| Compound | System | Theory | Remark | Direction-averaged clamped-strain static permittivity | Static relative permittivity perpendicular to the film, strain fixed, long and twofold axes in-plane | Orientationally averaged ε$_{∞}$ | Lowest eigenvalue of the clamped static dielectric tensor | Intermediate principal value of the clamped static dielectric tensor | Greatest principal value of the static relative permittivity tensor at zero strain change |
|---|---|---|---|---|---|---|---|---|---|
| Hf$_{0.5}$Zr$_{0.5}$O$_{2}$:Gd (6.25 cat%) in the monoclinic P21/c phase with compensating V_O on 1.56% of sites | ε$_{xx}$ = ε$_{yy}$ = +3% referred to the polar phase's (001) plane, this phase's own lowest-energy orientation, one SQS realization, Hf$_{15}$Zr$_{15}$Gd$_{2}$O$_{63}$ | r2SCAN | not checked against measurements | 19.2 | 20.8 | 4.61 | 16.8 | 20.1 | 20.9 |